Computed values

MoWO6 in P4mm, tetragonal, -0.8% (001) biaxial strain
functional: DFT-PBEsol
calculated direct gap Eg,dir: 0.150 eV

AlGa4NP4 in R3m, rhombohedral
functional: PET-OMat-S (machine-learned potential)
c44: 43.16 GPa
polycrystalline Poisson's ratio ν (Hill average): 0.266
Vickers hardness (empirical model): 7.070 GPa
polycrystalline longitudinal elastic wave velocity vl: 6.111 km/s
isotropic aggregate VS: 3.450 km/s
Debye characteristic temperature from elastic data: 430.2 K

Sn3Si4Ge7 in R3m, +1% biaxial strain in the (0001) plane
functional: DFT-r2SCAN
V/N: 25 A^3/atom

Al3GaN4 in P-43m, cubic
functional: PBEsol+D3(BJ)
polycrystalline Poisson's ratio ν (Hill average): 0.272
Vickers hardness (empirical model): 16.92 GPa
polycrystalline longitudinal elastic wave velocity vl: 9.444 km/s
isotropic aggregate VS: 5.287 km/s
Debye characteristic temperature from elastic data: 795.1 K

beta-quartz germanium(IV) oxide in P6_222, hexagonal
functional: DFT-PBEsol
ΔE relative to Ima2: 49.71 meV per atom

SnSiO4 in Cmmm, +1.8% shear strain between [100] and [001]
functional: rigid-ion Morse (force field)
remark: without LO-TO splitting
highest phonon wavenumber at q = 0 (without LO–TO splitting): 940 cm-1

In2AgRhBa in I4mm, tetragonal
functional: DFT-PBE
V/N: 26 A^3/atom

NiBr2 in R-3m, +2.4% biaxial strain in the (0001) plane
functional: vdW-DF-C09
highest spin moment of any atom: 1.363 Bohr magnetons
strain energy: 8.377 meV per atom
⟨σ∥⟩ (tension positive): 2.396 GPa
measured: unstrained NiBr2 (CdCl2 type, R-3m): ordered moment = 2 μB (for Ni)